First-principles data

5-layer stack of WSe2 in AbA CaC AcA CaC AcA stacking, stacking sequence read from the bottom up, capital letters denote anions by rev-vdW-DF2 (remark: not checked against measurements) -> a (constrained to the monolayer lattice constant aML) 3.299 Å, interlayer binding energy per unit area per interface 22.95 meV/Å², potential step (top vacuum minus bottom vacuum) 53.2 mV, P_2D (out of plane, positive upward) 0.471 pC/m
a parallel bilayer of WS2 sliding from AbA BcB to AbA CaC stacking, at +4% biaxial strain, sites lettered from the bottom, anions in capitals by r²SCAN+rVV10 (remark: not checked against measurements) -> in-plane lattice parameter a constrained to the monolayer value with the stated strain applied 3.300 Å, change in the electrostatic potential offset (upper vacuum plateau minus lower) 130.8 mV, half the magnitude of the change in 2D out-of-plane polarization on switching 0.579 pC/m, interlayer binding energy 20.50 meV/Å², sliding activation barrier Ea 16.09 meV per unit cell, barrier height per unit area along the sliding path 1.706 meV/Å²
5-layer MoS₂ slab with the stacking sequence AbA-BcB-AbA-CaC-AbA, stacking sequence read from the bottom up, capital letters denote anions by r²SCAN+rVV10 -> a (constrained to the monolayer lattice constant aML) 3.171 Å, potential step (top vacuum minus bottom vacuum) 2.0 mV, P_2D (out of plane, positive upward) 0.018 pC/m
5-layer stack of BN in Ab Ca Ab Ca Ab stacking, stacking sequence read from the bottom up, capital letters denote anions by optB86b-vdW (remark: not checked against measurements) -> a (constrained to the monolayer lattice constant aML) 2.510 Å, interlayer binding energy per unit area per interface 25.56 meV/Å², potential step (top vacuum minus bottom vacuum) 0.0 mV, P_2D (out of plane, positive upward) 0.000 pC/m
a 4-layer stack of MoSe2 in AbA BcB CbC BcB stacking, sites lettered from the bottom, anions in capitals by r²SCAN+rVV10 -> a (constrained to the monolayer lattice constant aML) 3.302 Å